Computed values

crystal  system  theory  remark  log10(r<sub>net</sub> / s⁻¹) per site at 150 °C, competing reactions neglected  log10(r<sub>net</sub> / s⁻¹) per site at 250 °C, competing reactions neglected  log10(r<sub>net</sub> / s⁻¹) per site at 350 °C, competing reactions neglected
methylated amorphous SiO2 (a model of SiOCH), with 2.8 Si-CH3 and 1.4 OH per nm²  reaction Ru(acac)2(CO)2 → Ru(acac)2(CO)* + CO (Ru(acac)2(CO)2 = bis(acetylacetonato)dicarbonylruthenium) at a full inhibitor layer of (dimethylamino)trimethylsilane (bound by SiMe3(NMe2) + H* → SiC3H9* + C2H7N; 0.7 per nm²), 1.45 nm² cell, gas at 10 Pa  transition-state theory on optB88-vdW//r2SCAN+rVV10  not checked against measurements; one patch of a glass that a learned potential made; the slab may have a lower form; with estimated vibrations  -13.9  -11.7  -10.3